Computed values

1. α-cristobalite SiO<sub>2</sub>(101) slab terminated with Cl at an areal density of 4.9 nm⁻², etch step (*O)3SiCl + HF(g) + NH3(g) → (*O)2SiClF + *OH + NH3(g) (HF breaking the Si-O back bond, with NH3 as the proton's relay), 1.63 nm² cell: HSE06-D3(BJ)//r2SCAN+rVV10 with a ωB97M-V cluster correction (remark: not checked against measurements; a better way to the gas may need less) desorption energy E<sub>des</sub> of the volatile product 0.59 eV
2. F/NH-terminated β-Si<sub>3</sub>N<sub>4</sub>(0001) (6.0 F/nm², 6.0 NH/nm²), etch step (*N)SiF3 + Cl(g) → *N• + SiClF3(g) (Cl• breaking the last Si-N back bond, from the Si side; once the site has reacted with 2 HF), 1.50 nm² cell: HSE06-D3(BJ)//r2SCAN+rVV10 with a ωB97M-V cluster correction (remark: not checked against measurements) ΔE<sub>des</sub> of the gaseous product 0.40 eV